HSE06 run on Pb₄Sn₄S₇Se (Pm), Sb on the Sn site (Sb_Sn) (site 1 of 4), sublattice concentration 1/8 (remark: doubtful: this method may have relaxed the cell to another structure than the given one) finished: theoretical widest band gap in the vicinity of the Fermi level = 0.965 eV
LDA run on Nb2RhCo (P4/mmm), neutral Nb vacancy, 32-atom cell finished: N(E) within ~0.4 eV of EF = 0.999 states/eV per atom
r²SCAN run on Pb7S5Se2 (P-1), (010) surface, 8.5 Å film finished: surface energy σ = 0.42 J m-2
PET-OMat-S+D3(BJ) (machine-learned potential) run on aluminum telluride (Al₂Te₅) (C2/m), 2D sheet, 2-layer slab finished: cleavage energy = 0.33 J m-2
r²SCAN run on rock-salt indium(III) arsenide (Fm-3m), Au on the In site (Au_In), sublattice concentration 1/27 (remark: doubtful) finished: substitution energy = 0.91 eV
PBEsol run on ScZrRuIn intermetallic (P4mm), (110)-oriented surface, 9.1 Å thick finished: electron work function = 4.07 eV
HSE12s run on magnesium copper phosphide (MgCuP) (P6₃mc), (11-20)-oriented surface, 5.9 Å thick (remark: doubtful: the cells may differ in a second way, such as a distortion that only some of them made, so their differences needn't come from the stated change) finished: theoretical minimum vertical band gap = 2.111 eV
r²SCAN run on Zr₄Ag₃Pd₅Sn₄ intermetallic (P-43m) (remark: doubtful: the cell and its end members may not have kept one structure) finished: ZrPd₂Sn–ZrAg₂Sn mixing energy (Fm-3m endmembers as reference) = -31.75 meV/atom
r²SCAN run on rock-salt CrN (Fm-3m), Pt substituting for Cr, 1 in 16 (remark: not the ground state) finished: N(E) within ~0.4 eV of EF = 0.205 states/eV per atom, spin polarisation of the electronic states near the Fermi level = 49.26 %, net spin magnetic moment per cell = 45.53 μ_B, maximum site-projected spin moment = 2.713 μ_B
HSE06 run on CaAu₃Al₇ intermetallic (R-3c), neutral Al vacancy (V_Al) (9-fold site), 44 atoms per supercell finished: N(E) within ~0.4 eV of EF = 0.336 states/eV per atom
HSE06 run on BaYSe₂F (P4/mmm), neutral Y vacancy (V_Y), 30 atoms per supercell finished: theoretical widest band gap in the vicinity of the Fermi level = 2.561 eV, theoretical electronic gap between occupied and empty levels = 0.000 eV
DD-r2SCANH run on Cs₂H₂SSe (P1), neutral H vacancy (V_H) (next to 1 S), 36 atoms per supercell (remark: doubtful: differences from other cells or methods may come from unequal k-meshes, smearings or other settings) finished: maximum site-projected spin moment = 0.883 μ_B
r2SCAN+D3(BJ) run on magnesium zinc tin oxide (MgZnSn₃O₈) (Cm), neutral O vacancy (V_O) (site 1 of 6), 26-atom host supercell, chemical potentials taken from the elemental phases finished: formation enthalpy = 4.44 eV
MS-B86bl run on niobium molybdenum selenide (NbMoSe₄) (C2/m) finished: theoretical band gap = 0.00 eV
PBEsol run on lutetium bismuth oxide (Lu₂BiO₂) (I4/mmm), (101)-oriented surface, 7.2 Å thick finished: surface energy σ = 1.04 J m-2
HSE06 run on cesium potassium iodide (Cs₂KI₃), (11-20) slab, slab thickness ca. 10 Å, Miller indices {110} in the underlying cubic lattice, Rb substitution at the outermost Cs positions finished: electron affinity = 1.58 eV